Task: estimate the optB86b-vdW result for Sn2OF5 (C2/m).
Answer: calculated largest E<sub>g</sub> near the Fermi energy 2.186 eV and calculated highest occupied to lowest unoccupied eigenvalue gap 2.186 eV

Q: What does PBEsol+U give for Sb substituting for Co in CoB2O4 (C2/c) (25% Sb) (remark: not the ground state)?
A: The total magnetic moment per cell is 8 μB and the maximum local spin moment is 2.563 μB.

Task: estimate the r²SCAN result for Ni substituting for Zn (next to 4 Al, 4 Hf and 4 Zn) in Hf2Zn3Al3 (Pmmm) (1 in 12).
Answer: substitutional energy 0.09 eV

Task: estimate the HSE12s result for a film with its surfaces parallel to the (100) planes of ZnRhSr (approximately 9 Å thick, indexed in the ordered unit cell, with Cu on the outermost Rh sites).
Answer: workfunction 3.08 eV